Computed values

DFT-HSE06 run on interstitial O in amorphous InGaZnO4 (cooled at 3 K/ps), at a site where it rests at charge 0 as a peroxide ion, with O bonded to Zn at 2.05 Å, In at 2.24 Å, In at 2.26 Å, and O bonded to In at 2.13 Å, In at 2.17 Å, Fermi level at the conduction band minimum, against ½O2 (remark: a learned potential made the glass; not checked against measurements, and a related check on crystals missed; one site in one model) finished: formation energy in charge state 0 = 1.02 eV